DFT results

PET-MAD-S 1.6 (machine-learned potential) predicts that Ca1 Li4 P2 (space group R-3m) has a volume of 16.6 Å³/atom.

r2SCAN meta-GGA gives FePd3Pt5 (space group Imm2) (no spin) a volume of 14.6 Å³/atom.